crystal & space group & system & theory & remark & result \\
\hline
MgBe2Se3 & Cc & S substituting for Se (next to 3 Be and 1 Mg), 4.17% S & HSE06 & - & average distance from the impurity site to the 4 nearest atoms 2.244 Å \\
HfSbTe4 & #12 & free-standing 2D crystal, 1L & r²SCAN+D3(BJ) & - & work function Φ 5.34 eV \\
Ag5Al & #189 & (10-10) facet, d_slab = 4.3 Å & PBEsol & doubtful & work function Φ 4.30 eV \\
LaYNi4Sn2 & #187 & (11-20) facet, d_slab = 10.9 Å & PBEsol & - & density of states N(E) averaged over approximately E_F ± 0.2 eV 0.806 states/eV per atom \\
NbWS2Te2 & #8 & free-standing 2D crystal, 1L & rVV10 & - & density of states N(E) averaged over approximately E_F ± 0.2 eV 0.671 states/eV per atom \\
BaPd2Au & #166 & (10-10) facet, d_slab = 4.0 Å & optB88-vdW & - & density of states N(E) averaged over approximately E_F ± 0.2 eV 0.538 states/eV per atom \\
CaPtGa2 & #63 & (010) facet, d_slab = 15.1 Å & r2SCAN & - & surface energy 0.90 J m⁻² \\
monoclinic In2Ge2O7 & - & substitutional Pt impurity at the Ge site (PtGe), substitution level 1/6 & PBEsol & - & lattice parameter along the a axis 6.545 Å; b lattice parameter 8.883 Å; c 5.061 Å; average distance from the impurity site to the 4 nearest atoms 1.944 Å; relative change in volume per atom 0.581 % \\